Mg6CdO7 (space group Immm) / PBEsol / static ε_r 14
Rb2TeBr4I2 (space group I4/m) / r2SCAN / static ε_r 8
RaPbTeO6 (space group P312) / PBEsol / static ε_r 11
KNaLiAlH6 (space group F-43m) / r2SCAN / static ε_r 12
MgTiRhAl (space group F-43m), at the lattice parameters of MgTiRhGa / PBEsol / static ε_r 41
Ba4MgSe5 (space group R-3m) / PBEsol / static ε_r 16
magnesium carbodiimide (MgCN2) (space group P63/mmc), +2.25% shear deformation between [1-100] and [0001] / PBEsol / static ε_r 8
Ba2CdTeO6 (space group R-3), ε_biax = +3.6% in the (0001) plane / PBEsol / static ε_r 21
Ca2VAsO7 (space group Cm) / PBEsol / static ε_r 9
Rb2K2SeS (space group Pmn21), +1% equibiaxial strain in (010), other strain components zero / PBEsol / static ε_r 9
NaSbTe2 (space group R3m) / PBEsol (remark: doubtful) / static ε_r 43
Cd2Mg2S3Se (space group Pmm2), at p = 2 GPa / r2SCAN / static ε_r 7
CaCdHgF6 (space group Imm2), at the lattice parameters of SrCaHgF6 / r2SCAN / static ε_r 12
tetragonal hafnium dioxide / r2SCAN (remark: doubtful: two programs disagree under PBEsol) / static ε_r 120; vs lab value: HfO2 (phase not stated): static permittivity = 25 (298 K)
alpha-tellurium(IV) oxide (space group P41212), ε_biax = -1% in the (110) plane / r2SCAN / static ε_r 22; vs lab value: unstrained TeO2 (P41212): static permittivity = 23.44 (single crystal)
SrPdH6 (space group R-3m), ε_[0001] = -1.5%, uniaxial / r2SCAN / static ε_r 13
ordered Cs0.2Na0.8H (space group C2/m) / PBEsol / static ε_r 11
ordered Ga0.2Al0.8Sb (space group I-4) / r2SCAN / static ε_r 12
ordered Ba0.125Sr0.875Si2 (space group Pm) / PBEsol (remark: doubtful) / static ε_r 23
ScTaN2O (space group Pmc21), at the lattice parameters of YTaN2O / r2SCAN / static ε_r 34
Ba3NP (space group P63/mmc) / PBEsol (remark: doubtful) / static ε_r 82
Cs3Sc2AlSb3H3 (space group R3) / r2SCAN / static ε_r 9
Ba3Sr3As2PBr3 (space group Cm), ε_biax = +2.4% in the (010) plane / r2SCAN / static ε_r 13
TaNbCo2Ge2 (space group P-4m2) / r2SCAN / static ε_r 30